Compound & Space group & Method & Remark & Result \\
\hline
LiClO4·3H2O & P6_3mc & r2SCAN+rVV10 and r2SCAN & signs depend on the cell's orientation & piezoelectric stress coefficient (e15) 0.00 C/m²; piezoelectric stress coefficient (e31) 0.08 C/m²; piezoelectric stress coefficient (e33) 0.13 C/m² \\
YNiIn2 & Cmcm & r2SCAN meta-GGA & - & mean linear thermal expansion at 300 K 13.5 ppm/K; mean linear thermal expansion from 300 to 1000 K 13.9 ppm/K; fully quasi harmonic thermal expansion at 300 K 14.6 ppm/K; mean Gruneisen parameter at 300 K 1.79; thermal pressure at 300 K 3.5 MPa/K; zero point swelling 0.39 % of volume \\
Ba3YB9O18 & P6_3/m & r2SCAN meta-GGA & - & calculated least direct gap 6.29 eV \\
CaYPt2 & P4/mmm & PBEsol+SOC & - & resistivity at 300 K (a) 8.3 μΩ cm; resistivity at 300 K (c) 8.5 μΩ cm \\